YRhP (P-62m)
functional: optB88-vdW
mean density of states in a window of roughly ±0.2 eV centred on EF: 0.724 states/eV per atom

InZrCu4 (F-43m)
functional: WC
remark: without LO-TO splitting
highest phonon wavenumber at q = 0 (without LO–TO splitting): 330 cm^-1

AuI (Cmme)
functional: TASK
theoretical band gap: 1.7 eV

ZnSc2SnN4 (I-4)
functional: HISS
theoretical minimum direct band gap: 4.625 eV

BeHgZnSe3 (Imm2)
functional: MS0
volume: 23 Å^3/atom

ScRhNiCu (F-43m)
functional: mBEEF
remark: doubtful: the average over energy may be far from the value at the Fermi level itself, and can even change the other way
mean density of states in a window of roughly ±0.2 eV centred on EF: 0.583 states/eV per atom

IrCu2Zn (I4/mmm), on the lattice of IrRh2Zn
functional: r2SCAN
(ρλ)_ab: 11.38 10⁻¹⁶ Ω m²
product of resistivity and electron mean free path along the c direction: 11.05 10⁻¹⁶ Ω m²

CsSn4Bi3 (P4/mmm)
functional: PBEsol
volume: 36 Å^3/atom

Cd4HgZnTe6 (P3m1)
functional: HSE06
ΔEf: -0.5 eV atom⁻¹

BaSrCu2 (P4/mmm)
functional: PET-MAD-S 1.6 (machine-learned potential)
frequency of the lowest Γ-point optical mode (negative values denote imaginary frequencies): 61.95 cm^-1

CsKBrI (R3m), -1% uniaxial strain along [0001]
functional: MS2
strain-induced change in total energy: 0.172 meV atom⁻¹
uniaxial tensile stress (negative in compression): -0.096 GPa

Ru3RhAl4 (Pmmm)
functional: PBEsol
ΔEf: -0.8 eV atom⁻¹